Simulation summary

DFT (r2SCAN) gives Ta₂HfN₅ (Cmcm, No. 63) (remark: the magnetic order is undecided) a largest site-resolved magnetic moment of 0.20 Bohr magnetons, a magnetisation μ0M of 0.09 T, an absolute spin polarisation at the Fermi level of 61 % and an energy by which FM order is favored over the best competing order of 3 meV per magnetic atom.